With DFT-PBEsol, we obtain for NaOsF6 in R-3, No. 148 a formation energy of -2.1 eV/atom.
With DFT-r2SCAN, we obtain for CdGaAsS in R3m, No. 160 a formation energy of -0.6 eV/atom.
With DFT-r2SCAN, we obtain for Ba2TaSnO6 in Fm-3m a formation energy of -2.8 eV/atom.
Calculations on Cd5Sn3Se8 in R-3m, No. 166 with DFT-HSE06 yield a formation energy of -0.5 eV/atom.